Simulation summary

Compound, Space group, Functional, Remark, Formation energy referenced to the I41/a phases of LuAsO4 and ScAsO4 [meV/atom]
LuScAs2O8, I-4, MS2, doubtful: it includes the strain energy of another functional's geometry, 6.230